At the r²SCAN+rVV10 level, 4H-SiC(0001), with one H on each top Si atom, after adsorbing 4.1 HF per nm² (surface unit cell of 0.98 nm²) (remark: a rebuilt layer, which a real surface needn't reach; from a provisional projection; on the hexagonally stacked one of this polytype's two terraces) shows a bond-averaged ICOHP before surface treatment for the retained back bonds to silicon of a raised surface carbon atom binding 1 added H of -7.02 eV and an ICOHP on the modified surface averaged over the intact backbonds to Si neighbors of a raised surface C bearing 1 added H of -7.49 eV. According to B2GP-PLYP-D3(BJ)//ωB97X-D3(BJ), the gas-phase dissociation GeMeEt → GeEt + CH3 (remark: not checked against measurements) has a BDE(0 K) of 2.69 eV. According to rev-vdW-DF2, the reaction CH2CNC* → CH2C* + CN* on Al-terminated RuAl(100) has a transition-state N–C bond length for the bond being broken of 1.90 Å, a ν‡ (magnitude of the imaginary frequency, fixed slab) of 339 cm⁻¹, a net Bader charge of the adsorbate at the transition state of -3.08 e and a ZPE correction to the forward barrier of -0.10 eV. According to PBE0-D3(BJ) on r²SCAN+rVV10 geometries, the reaction Si-F + HF → Si-F + HF of one molecule with one Si-F bond in fluorinated silica glass (SiOF) at 7 at.% F (simulated as Si<sub>36</sub>F<sub>8</sub>O<sub>68</sub>) (cleavage of one 1.59 Å bond chosen for a low-lying product, between an attacked Si bonded to 1 F and 3 O and a leaving F bonded to 1 Si) (remark: the same calculation in r2SCAN+rVV10 missed its lab check on reaction energies; the glass is a bond-switching model; an exchange, so it measures only a rearrangement of the glass) has a reaction energy ΔE (from the isolated molecule and bare glass, byproduct released as gas, negative if favorable) of 0.00 eV. According to HSE06 on r²SCAN geometries, an O atom (bonded to 3 In and 1 Zn; 2.61 Å from the defect) at interstitial H (charge -1; as H on metal; nearest metals Zn at 1.7 Å, Zn at 1.7 Å, In at 2.7 Å, In at 3.2 Å and Zn at 3.4 Å) in amorphous InGaZnO_x (In/Ga/Zn molar ratio 2/1/2) (remark: such values missed their lab check; a learned potential made the glass; usually not the lowest form at this charge) has a ¹⁷O quadrupolar coupling constant C_Q of -2.36 MHz. According to r²SCAN ΔSCF on r²SCAN+rVV10 geometries, a C atom (in a molecule with no bond to the surface; bonded to O and 2 C; one of 2 alike) of intact adsorbed acetylacetone (enol) on TMS-functionalized α-cristobalite SiO<sub>2</sub>(101) with 2.4 O-TMS and 2.4 OH per nm² (adsorbed at an areal density of 0.61/nm²) (remark: not checked against measurements; one of several forms of this termination; at best metastable, as a reacted form is lower) has a shift in carbon 1s binding energy from that of carbon bonded to O and 2 C in gaseous acetylacetone at heavy-atom distances of 1.25, 1.43 and 1.50 Å of -0.46 eV, an initial-state part of the C 1s shift (relative to C bonded to O and 2 C in gaseous Hacac, 1.25, 1.43 and 1.50 Å from its heavy neighbours) of 0.48 eV and a final-state (screening) part of the C 1s shift (relative to C bonded to O and 2 C in gaseous Hacac, 1.25, 1.43 and 1.50 Å from its heavy neighbours) of -0.94 eV. At the rev-vdW-DF2//r²SCAN+rVV10 level, the reaction C4H10O3P* + H2 → BuPO3H2 + H* at a full inhibitor layer of butylphosphonic acid (bound by BuPO3H2 → PC4H10O3* + ½ H2; 5.4 per nm²) on bare W(110) slab (1.48 nm² surface unit cell) (remark: r2SCAN+rVV10 missed its lab check on layers' densities and losses) shows an E<sub>TS</sub> − E<sub>IS</sub>, with the adsorbed state as initial state (IS) of 1.38 eV, an apparent activation energy relative to the separated reactants of 1.41 eV, a reaction energy from the separated reactants to the adsorbed products of 0.96 eV, an E(separated products) − E(separated reactants) of 2.45 eV, an annealed-surface reaction energy, separated reactants to separated products of 2.23 eV and a desorption energy of the gaseous by-product of 1.50 eV. At the ωB97M(2) with measured sublimation enthalpies level, the reaction Ru(MeCp)2(g) + 5/2 (CH3)3CNH2(g) → Ru(s) + 39/4 C2H4(g) + 5/2 HCN(g) (remark: the same calculation in ωB97M-V missed its lab check) shows a ΔH_298K for the reaction of 11.17 eV. At the r²SCAN ΔSCF on r²SCAN+rVV10 geometries level, a C atom (in C4H10Al; bonded to 2 H, C and Al; C-C 1.54 Å, C-Al 1.97 Å) of the adsorbed product of the step O-H* + AlEt3 → O-AlEt2* + C2H6 on hydroxylated monoclinic HfO2(-111), with 2.3 terminal OH and 2.3 bridging OH per nm² (coverage 0.76 per nm²) (remark: not checked against measurements; the product may have lower forms) shows a C 1s core-level shift vs. C bonded to 2 H, C and Al in gas-phase Al(C2H5)3 of -1.07 eV, an initial-state part of the C 1s shift (relative to C bonded to 2 H, C and Al in gaseous AlEt3) of -0.23 eV and a final-state (screening) part of the C 1s shift (relative to C bonded to 2 H, C and Al in gaseous AlEt3) of -0.84 eV. At the LAK on r²SCAN geometries level, an O atom (bonded to 1 In, 1 Ga and 2 Zn; 3.43 Å from the defect) at interstitial H (charge +1; as a hydroxyl; nearest metals Zn at 2.4 Å, Zn at 2.5 Å, Zn at 2.6 Å, In at 2.7 Å and Zn at 2.9 Å) in non-crystalline InGaZnO<sub>4</sub> (remark: such values missed their lab check; a learned potential made the glass; includes a lasting rearrangement of the glass) shows a ¹⁷O quadrupolar coupling constant C_Q of 3.42 MHz. According to scalar-relativistic ωB97M-V, an isolated pair of neutral Cl and Cu atoms (lowest electronic state found, relative to the separate atoms) (remark: not checked against measurements) has an interatomic potential energy U(r) at r = 1.8 Å of -3.175 eV. At the r2SCAN level, cubic Mo (Im-3m) (under uniaxial compression along [110], all other stress components relaxed) shows a dilatation ΔV/V<sub>0</sub> at an applied compressive strain of 0.8% of -0.3 %, a dilatation ΔV/V<sub>0</sub> at an applied compressive strain of 2% of -0.7 %, a dilatation ΔV/V<sub>0</sub> at an applied compressive strain of 4% of -1.3 %, a dilatation ΔV/V<sub>0</sub> at an applied compressive strain of 6% of -1.9 %, a dilatation ΔV/V<sub>0</sub> at an applied compressive strain of 8% of -2.3 % and a dilatation ΔV/V<sub>0</sub> at an applied compressive strain of 10% of -2.4 %. At the r²SCAN-D4//ωB97X-D3(BJ) level, the gas-phase electron-impact dissociative ionization AlH<sub>3</sub>(OH<sub>2</sub>) + e⁻ → H⁺ + AlH<sub>2</sub>(OH<sub>2</sub>) + 2e⁻ (remark: not checked against measurements) shows a thermochemical threshold at 0 K of 17.15 eV. According to HSE06 ΔSCF on r²SCAN+rVV10 geometries, an N atom (bonded to 2 C and Zr, and to Al of the surface; one of 3 alike) of intact adsorbed Zr(NEtMe)4 on clean α-Al<sub>2</sub>O<sub>3</sub>(0001) surface (adsorbed at an areal density of 0.73/nm²) (remark: its lab check passed, but had no case like this) has a N 1s core-electron binding energy (CEBE) from the adsorbate-free substrate's vacuum level on a scale anchored to one measured line of 403.54 eV. According to ωB97M-V with measured sublimation enthalpies, the reaction Ir(MeCp)(cod)(g) + 9/2 CH3CH2OH(g) → Ir(s) + 9/2 CH3CHO(g) + 7 C2H4(g) (cod: 1,5-cyclooctadiene) (remark: this method missed its lab check) has a ΔH_298K for the reaction of 5.28 eV. At the transition-state theory on rev-vdW-DF2//r²SCAN+rVV10 level, the etch step *AuF + *F → AuF2(g) (the Au is an adatom, and takes F from the terrace) on Au(111) with 7.7×10¹⁴ cm⁻² F adsorbed on the terrace (surface unit cell of 1.16 nm²) (remark: not checked against measurements; the initial surface has a lower form; the products lie above the transition state) shows a log10 of the barrier-crossing rate constant in s⁻¹ at 25 °C of 11.7, a log10 of the barrier-crossing rate constant in s⁻¹ at 250 °C of 12.1 and a log10 of the barrier-crossing rate constant in s⁻¹ at 600 °C of 12.3. According to HSE06 on r²SCAN geometries, Ge (Fd-3m) with B on 1.56% of the Ge sites (6.8×10²⁰ cm⁻³) (periodic array of neutral dopants, at the undoped r2SCAN lattice, no spin-orbit coupling, conduction band edge taken at L) (remark: not checked against measurements) has a Fermi level penetration into the valence band (rigid bands of the pure host, same hole density) of 0.322 eV and a rigid-band density of states at the Fermi level of the undoped host at the same hole concentration of 3.4e+21 per eV per cm³. At the PBEsol + a Boltzmann size-effect model level, RuSb (Pnma) (averaged over orientations, single crystal with fully diffuse surfaces) (remark: not checked against measurements; its bulk resistivity comes from a calculation that missed its lab check) shows a resistivity at 295 K for a film thickness of 5 nm of 86.5 micro-ohm cm, a resistivity at 295 K for a film thickness of 10 nm of 79.3 micro-ohm cm, a resistivity at 295 K for a film thickness of 20 nm of 75.9 micro-ohm cm and a resistivity at 295 K for a film thickness of 50 nm of 74.0 micro-ohm cm. According to HSE06, Zn-Si co-doped wurtzite GaN with 25% Zn and 25% Si on the cation sites (0 GPa, Ga<sub>24</sub>Zn<sub>12</sub>Si<sub>12</sub>N<sub>48</sub> quasirandom supercell, single configuration) (remark: not checked against measurements) has a static relative permittivity ε<sub>r</sub> normal to c at constant strain of 9.82 and a low-frequency dielectric constant for E ∥ c, clamped cell of 10.52. At the RPBE//rev-vdW-DF2 level, SiHCl<sub>3</sub>* → SiCl<sub>3</sub>* + H* on Si-terminated TiSi(210) (b < c < a) (remark: not checked against measurements) shows a reaction energy for separately adsorbed reactants and products of -0.35 eV. According to r²SCAN ΔSCF on r²SCAN+rVV10 geometries, a surface Si atom (bonded to 3 Si, and to Ge of the adsorbate; 0.4 Å below the adsorbate-free surface's top heavy atom) beside reacted GeCl4 (split into Cl2Ge (on Si) and 2 × Cl (on Si)) on p(2×2) asymmetric-dimer reconstruction of clean Si(100) (adsorbed at an areal density of 0.85/nm²) (remark: its lab check passed, but had no case like this; other products may be lower) has a Si 2p3/2 core-electron binding energy (CEBE) from the adsorbate-free substrate's vacuum level on a scale anchored to one measured line of 104.20 eV, a Si 2p3/2 core-level shift with respect to the substrate line of -0.04 eV, an initial-state contribution to the Si 2p3/2 core-level shift relative to the substrate peak of -0.07 eV and a Si 2p3/2 XPS shift due to final-state effects, measured from the substrate's own peak of 0.03 eV. According to CCSD(T)//ωB97X-D3(BJ), the gas-phase dissociation PO(OMe)2 → PO(OMe) + OCH3 (remark: not checked against measurements) has a BDE(0 K) of 1.86 eV. According to rev-vdW-DF2//r²SCAN+rVV10, the removal of one surface atom as Ni(g) on H/NiAl(110) with 26.0 H atoms nm⁻² adsorbed on the originally clean surface (surface unit cell of 0.92 nm²) (remark: not checked against measurements; a rebuilt layer, which a real surface needn't reach; an upper bound) has a ΔE<sub>removal</sub> at the most favorable site found, with any ligands drawn from the surface of 5.49 eV. According to detailed balance with unit sticking on rev-vdW-DF2, AlH(CH<sub>3</sub>)F/Al<sub>3</sub>Ta(110) (Al-terminated) (remark: this method missed its lab check on binding energies) has a desorption rate constant at 200 °C, log10(k/s⁻¹) of -2.7, a desorption rate constant at 300 °C, log10(k/s⁻¹) of 0.8 and a desorption rate constant at 400 °C, log10(k/s⁻¹) of 3.3.